Computed values

At the rev-vdW-DF2 level, Ru(chd)(CO)2 adsorbed on Al-terminated RuAl(100) (chd: 1,3-cyclohexadiene) shows a nearest surface Al distance from adsorbate Ru of 2.64 Å, a shortest bond from adsorbate Ru to surface Ru of 3.06 Å, a nearest surface Al distance from adsorbate C of 2.52 Å, a longest intra-adsorbate Ru-C bond length of 2.46 Å, a longest intra-adsorbate C-C bond length of 1.54 Å and a d_C–O of the adsorbed species of 1.18 Å.